DFT results

Q: What does r2SCAN give for Zr3Cu4Ge2 (P-62m)?
A: The shear modulus of elasticity is 78.8 GPa, the E is 200 GPa, the negative ratio of transverse to axial strain is 0.27, the density is 7.85 g/cm3, the bulk modulus is 145 GPa and the A_U is 0.43.

Task: estimate the r2SCAN result for LaNiAgSi₂ (P4/nmm).
Answer: shear modulus of elasticity 67.4 GPa, E 169 GPa, negative ratio of transverse to axial strain 0.25, density 6.76 g/cm3, bulk modulus 115 GPa and A_U 0.22

Task: estimate the r2SCAN result for BaAgIn2 (Cmcm).
Answer: shear modulus of elasticity 15.6 GPa, E 41.3 GPa, negative ratio of transverse to axial strain 0.32, density 6.71 g/cm3, bulk modulus 38.1 GPa and A_U 1.1

Task: estimate the r2SCAN result for BaCa₂LaAg₄ (R-3m).
Answer: shear modulus of elasticity 14.6 GPa, E 38.4 GPa, negative ratio of transverse to axial strain 0.31, density 5.80 g/cm3, bulk modulus 32.1 GPa and A_U 0.86